DFT results

DFT-r2SCAN run on Zn3Sr2Ba2Si5 in P-6m2 finished: Vzz at the Ba nucleus = -5.44 ×10²¹ V/m², Ba-site field-gradient asymmetry parameter = 0.00, Ba quadrupolar coupling magnitude = 31.1 MHz, highest Ba NQR frequency = 15.5 MHz, Vzz at the Sr nucleus = -1.41 ×10²¹ V/m², Sr-site field-gradient asymmetry parameter = 0.00